Computed values

formula & space group & case & measured & method & remark & specific surface energy [J/m2] \\
\hline
wurtzite ZnSe & P63mc & (11-20) surface, 6.0 Å film & ZnSe (F-43m): surface energy 0.6 J/m² ((110) face, fracture energy, fracture experiments) & PET-MAD-S 1.6 (machine-learned potential) & - & 0.43 \\
Ta4V & Fmmm & (010) surface, 6.9 Å film & - & MACE-MPA-0 (machine-learned potential) & - & 2.19 \\
Nb2Mn & P-3m1 & (0001) surface, 14.2 Å film & - & PBE & doubtful & 2.22 \\
quartz (silicon dioxide) & P3$_{1}$21 & (0001)-oriented surface, thickness t = 7.4 Å & SiO2 (quartz, P3121): mean surface energy 0.78 J/m² (powder) & PBE & - & 2.17 \\
ZrSiSe (zirconium silicon selenide) & P4/nmm & (100)-oriented surface, thickness t = 3.6 Å & - & PET-OMAD-S (machine-learned potential) & - & 1.17 \\
Cd2PI & P3m1 & (11-20) surface, 4.3 Å film & - & PBEsol+D3 & doubtful: it includes the strain energy of another functional's geometry & 0.34 \\
zinc-blende BP & F-43m & (110) surface, 11.3 Å film & - & PET-MAD-S 1.6 (machine-learned potential) & - & 2.14 \\
Al$_{2}$CO (aluminum monoxycarbide) & P$\bar{6}$m2 & (11$\bar{2}$0)-oriented surface, thickness t = 8.6 Å & - & CHGNet 0.3.0 (machine-learned potential) & - & 0.79 \\
InGaP2 & Pmn21 & (100) surface, 8.0 Å film & - & PBE & doubtful: it includes the strain energy of another functional's geometry & 0.53 \\
AlGa$_{2}$N$_{3}$(010) surface & Imm2 & thickness t = 9.5 Å & - & r2SCAN & doubtful: it includes the strain energy of another functional's geometry & 2.12 \\
NiCuIn & P3m1 & (11-20) surface, 4.2 Å film & - & MACE-MPA-0 (machine-learned potential) & - & 0.88 \\
SnHfS$_{4}$(110) surface & I4$_{1}$/a & thickness t = 8.8 Å & - & SevenNet-l3i5 (machine-learned potential) & - & 0.24 \\